First-principles data

DFT-r2SCAN predicts that Fe$_{4}$TlSb$_{12}$ skutterudite has a shear modulus of 52 GPa and a Young's modulus of 125 GPa.

DFT-r2SCAN predicts that U$_{2}$Co$_{2}$Al (P4/mbm) has a shear modulus of 33 GPa and a Young's modulus of 91 GPa.

DFT-r2SCAN predicts that Co$_{3}$Ni$_{4}$ (I4/mmm) has a shear modulus of 103 GPa and a Young's modulus of 269 GPa.

DFT-r2SCAN gives antifluorite sodium monoxide a shear modulus of 35 GPa and a Young's modulus of 85 GPa.

DFT-r2SCAN predicts that Mn$_{3}$CoIr$_{4}$ (P-3m1) has a shear modulus of 119 GPa and a Young's modulus of 303 GPa.

DFT-r2SCAN gives La$_{3}$TiBi$_{5}$ (P6$_{3}$/mcm) a shear modulus of 29 GPa and a Young's modulus of 74 GPa.

r2SCAN+rVV10 gives CdZnGe$_{2}$As$_{4}$ (I-42m) a shear modulus of 34 GPa and a Young's modulus of 87 GPa.

DFT-r2SCAN predicts that CoNi4GeTe2 (R-3m) has a shear modulus of 50 GPa and a Young's modulus of 131 GPa.

DFT-r2SCAN predicts that V$_{3}$Ni$_{20}$B$_{6}$ (Fm-3m) has a shear modulus of 107 GPa and a Young's modulus of 282 GPa.

DFT-r2SCAN gives GaTi$_{3}$N$_{2}$ (P6$_{3}$/mmc) a shear modulus of 128 GPa and a Young's modulus of 314 GPa.

DFT-r2SCAN gives Fe$_{5}$B$_{2}$Sb (I4/mcm) a shear modulus of 81 GPa and a Young's modulus of 203 GPa.

DFT-r2SCAN predicts that Chevrel-phase NiMo$_{6}$Te$_{8}$ (P-1) has a shear modulus of 24 GPa and a Young's modulus of 62 GPa.